Calculated properties

* Ca6Pt5Au [Immm, orthorhombic], (0 0 1) surface plane, film 22.0 angstroms in thickness: HSE calculated band gap 0.0 eV